Simulation summary

Calculations on rhombohedral MgHgZn3Te5 (R3m) with MACE-MPA-0 (machine-learned potential) yield a G_VRH of 17.06 GPa, a Hill-averaged Young's modulus of 44.88 GPa, an elastic modulus C11 of 64.47 GPa, an elastic modulus C12 of 32.02 GPa, an elastic modulus C13 of 23.90 GPa and an elastic modulus C33 of 76.86 GPa.

Calculations on tetragonal titanium orthosilicate (I41/amd) with r²SCAN yield a G_VRH of 111.7 GPa, a Hill-averaged Young's modulus of 291.1 GPa, an elastic modulus C11 of 428.9 GPa, an elastic modulus C12 of 100.6 GPa, an elastic modulus C13 of 184.7 GPa and an elastic modulus C33 of 433.5 GPa.